When a surface O atom (bonded to H and Si, and to Al of the adsorbate; 0.1 Å above the adsorbate-free surface's top heavy atom) beside intact adsorbed AlMe2F on α-cristobalite SiO2(101) slab with single (Q3) silanols at a coverage of 4.9 nm⁻² (adsorbate coverage of 0.61 per nm²) is calculated with PBEsol ΔSCF on r²SCAN+rVV10 geometries (remark: its lab check passed, but had no case like this), the O 1s core-level binding energy (CLBE, from the surface's pre-adsorption vacuum level, aligned to one measured peak) is 539.89 eV and the binding energy offset of the oxygen 1s photoemission peak from the substrate's own peak is 1.95 eV.
We ran PBEsol ΔSCF on r²SCAN+rVV10 geometries on an O atom (in C6H17HfN2O; bonded to H and Hf, and to Hf of the surface) of the adsorbed product of the step O-Hf(NEtMe)3* + H2O → O-Hf(NEtMe)2(OH)* + HNEtMe (earlier: Hf(NEtMe)4 binds at O-H and loses NEtMe as HNEtMe) on hydroxylated monoclinic HfO2(001), with 7.6 bridging OH per nm² (coverage 0.95 per nm²) (remark: its lab check passed, but had no case like this; the product may have lower forms) and found that its O 1s core-level binding energy (CLBE, from the surface's pre-adsorption vacuum level, aligned to one measured peak) is 536.90 eV and its binding energy offset of the oxygen 1s photoemission peak from the substrate's own peak is 1.50 eV.
When an O atom (bonded to C, and to Ru of the surface) of intact adsorbed CF3COOH on pristine Ru(0001) (adsorbate coverage of 0.99 per nm²) is calculated with PBEsol ΔSCF on r²SCAN+rVV10 geometries (remark: its lab check passed, but had no case like this), the E_B(O 1s) (E_F = 0, calibrated to one experimental line) is 530.45 eV.
When an O atom (in MoO2; bonded to Mo; one of 2 alike) of the adsorbed product of the step O-H* + O-MoO2Cl* → (O)2MoO2* + HCl (earlier: MoO2Cl2 binds at O-H and loses Cl as HCl) on (OH + H)/Si(100)-(2×1) (one pair per dimer, all OH on one side of the row) (adsorbate coverage of 0.85 per nm²) is calculated with PBEsol ΔSCF on r²SCAN+rVV10 geometries (remark: its lab check passed, but had no case like this; the product may have lower forms; less sure, as electrons probably drifted into a level that the hole pulls down), the O 1s core-level binding energy (CLBE, from the surface's pre-adsorption vacuum level, aligned to one measured peak) is 535.19 eV.
We ran RPBE ΔSCF on r²SCAN+rVV10 geometries on an O atom (bonded to C and Al, and to Ir of the surface) of intact adsorbed AlMe2(OiPr) on pristine Ir(111) (adsorbate coverage of 0.98 per nm²) (remark: its lab check passed, but had no case like this; partly dissociated, with a bond stretched by over 18%) and found that its E_B(O 1s) (E_F = 0, calibrated to one experimental line) is 531.05 eV.
When fluorinated α-Al2O3(1-102), with 8.2 terminal F and 8.2 bridging F per nm² is calculated with r²SCAN ΔSCF on r²SCAN+rVV10 geometries (remark: its lab check passed, but had no case like this; the surface is metastable, as it has a lower form), the BE(O 1s) relative to E_vac for interior atoms ~6 Å beneath the surface (single-line experimental calibration) is 541.15 eV.
We ran PBEsol ΔSCF on r²SCAN+rVV10 geometries on an O atom (bonded to C, and to Ga of the surface; accepting an H bond from O) of intact adsorbed hexafluoroacetylacetone (enol) on amorphous InGaZnO4 with 6.9 OH per nm² (coverage 0.86 per nm²) (remark: its lab check passed, but had no case like this; one small patch, and a learned potential made the glass; the surface is metastable, as it has a lower form; at best metastable, as a reacted form is lower; a bond of the surface opens) and found that its O 1s core-level binding energy (CLBE, from the surface's pre-adsorption vacuum level, aligned to one measured peak) is 536.89 eV and its binding energy offset of the oxygen 1s photoemission peak from the substrate's own peak is 2.24 eV.
When a surface O atom (bonded to H and 2 Zn; accepting an H bond from O; 0.2 Å above the adsorbate-free surface's top heavy atom) beside reacted EtSH (split into C2H5S (on Zn) and H (on O)) on hydroxyl-covered wurtzite-type ZnO(0001) bearing 5.6 bridge-bonded OH groups per square nanometer (adsorbate coverage of 0.92 per nm²) is calculated with r²SCAN ΔSCF on r²SCAN+rVV10 geometries (remark: its lab check passed, but had no case like this; the slab has an unscreened polarization field; the slab's own field lowers the top's lines by roughly 0.2 eV against the substrate's; other products may be lower), the O 1s core-level binding energy (CLBE, from the surface's pre-adsorption vacuum level, aligned to one measured peak) is 534.80 eV, the binding energy offset of the oxygen 1s photoemission peak from the substrate's own peak is 1.52 eV and the O 1s core-level shift excluding final-state screening, relative to the same line of the substrate is 0.45 eV.